Calculated properties

Formula & Symmetry & System & Method & Calculated electronic band gap [eV] \\
\hline
TaV₂MoO₆ (tantalum vanadium molybdenum oxide) & R3 & -1.6% biaxial strain in the (0001) plane & PBEsol+U & 0.00 \\
RaSb2O6 & P-31m & +1.5% biaxial strain in the (0001) plane & SCAN0 & 5.31 \\
KLiZn₃O₄ (potassium lithium zinc oxide) & Cm & - & r2SCANh & 3.03 \\
Hf-Zr-In compound HfZr₄In & Cmmm & - & HSE12s+SOC & 0.00 \\
CB4Cl6O & R3m & at 4 GPa & rVV10 & 3.77 \\
CdSn₂Te₃ (cadmium tin telluride) & I4/mmm & - & HSE06 & 0.00 \\
MgNi2Te3 & P6322 & +1.6% biaxial strain in the (0001) plane & PBEsol+SOC & 0.00 \\
Sn₄ZnSe₂Te₃ & R3m & - & GW (G0W0@r2SCAN) & 0.41 \\